{"compound": "surface-hydroxylated bixbyite-structured Y2O3(111) bearing 3.1 bridge-bonded OH per nm²", "system": "surface Y atom (bonded to 5 O, and to N of the adsorbate; 1.3 Å below the adsorbate-free surface's top heavy atom; one of 2 alike) beside the adsorbed product of the step O-H* + Ti(NMe2)4 → O-Ti(NMe2)3* + HNMe2, at a coverage of 0.52/nm²", "method": "HSE06 ΔSCF on r2SCAN+rVV10 geometries", "remark": "its lab check passed, but had no case like this; the product may have lower forms; less sure for a transition metal in a compound", "Y 3d5/2 binding energy shift relative to the substrate peak [eV]": 0.14}